Simulation summary

At the DFT-r2SCAN level, an interstitial fluorine atom neighboring hafnium on the silicon site in alpha-quartz SiO2 (P3_221) (net charge -1 e) (remark: such values missed their lab check) shows an initial-state O 1s binding-energy shift from the perfect crystal (one atom 3.7 Å from the defect's centre) of -0.82 eV, an initial-state Si 2p binding-energy shift from the perfect crystal (one atom 3.9 Å from the defect's centre) of -0.96 eV and an initial-state Si 2p binding-energy shift from the perfect crystal (one atom 4.2 Å from the defect's centre) of -1.24 eV.
At the DFT-r2SCAN level, a native oxygen interstitial in m-HfO2 (net charge -2 e) (remark: such values missed their lab check) shows an initial-state O 1s binding-energy shift from the perfect crystal (one atom 0.0 Å from the defect's centre) of -1.35 eV, an initial-state O 1s binding-energy shift from the perfect crystal (one atom 2.3 Å from the defect's centre) of -0.88 eV, an initial-state O 1s binding-energy shift from the perfect crystal (one atom 2.4 Å from the defect's centre) of -0.69 eV, an initial-state O 1s binding-energy shift from the perfect crystal (one atom 2.5 Å from the defect's centre) of -0.60 eV, an initial-state O 1s binding-energy shift from the perfect crystal (one atom 2.6 Å from the defect's centre, the lower in value of 2 sorts there) of -0.61 eV and an initial-state O 1s binding-energy shift from the perfect crystal (one atom 2.6 Å from the defect's centre, the higher in value of 2 sorts there) of -0.46 eV.